crystal & symmetry & case & functional & remark & result \\
\hline
thortveitite-type O7V2Zn2 & - & - & DFT-HSE06 & - & calculated band gap 3.44 eV \\
Cu4La2P3 & I-4m2 & - & DFT-HSE06 & - & calculated band gap 0.00 eV \\
Ge2LaRu2Sr & P4mm & - & HISS & - & N(E) within ~0.4 eV of E_F 0.493 states/eV per atom \\
Ag2AlHgSc4 & C2/m & - & DFT (LDA) & - & N(E) within ~0.4 eV of E_F 0.937 states/eV per atom \\
Pt5W & R32 & neutral W vacancy, periodic cell with 24 atoms & DFT-HSE06 & - & N(E) within ~0.4 eV of E_F 0.671 states/eV per atom \\
Mg2Pb2Se3Te(010) surface & P1 & t_film = 4.2 Å & DFT-HSE06 & - & mean NN distance 2.631 Å; z_max − z_min of the slab's atomic positions 3.264 Å; minimum atomic pair distance r_min 2.498 Å \\
S2SeSiY4 & P2/m & neutral S vacancy (site 1 of 2), 32 atoms per supercell, pure elements as reference & PET-MAD-S 1.6 (machine-learned potential) & - & ΔE_f 4.83 eV \\
SeTeTi6 & Pm-3 & - & MS2 & doubtful: it includes the strain energy of another functional's geometry & E_mix (ref. Ti3Te and Ti3Se, both Pm-3n) 13.50 meV atom⁻¹ \\
CaGe6Mn4 & I-42m & - & MACE-MPA-0 (machine-learned potential) & - & bulk modulus B 93 GPa \\
CsCl-type AlY(110) surface & - & t_film = 7.6 Å & DFT (LDA) & - & E_vac − E_F 3.86 eV \\
Co & - & thin (0001)-oriented layer, ca. 10 Å thick & DFT-HSE06 & - & calculated band gap 0.00 eV \\
MgY5Sc4 & P4/mmm & - & DFT-PBEsol & - & lowest zone-center optical phonon frequency (negative if imaginary) 40.52 cm⁻¹ \\